A (101)-oriented surface of tetragonal Ag4Al (space group I4/m) (10.2 Å film) was studied in BLYP, where its WF equals 3.97 eV.
As_Ge (9-fold site) in monoclinic Sc3Pd2Ge4 (space group C2/m) (1 in 12) was studied in PBEsol, where its N(E) within ~0.4 eV of E_F equals 0.381 states/eV per atom.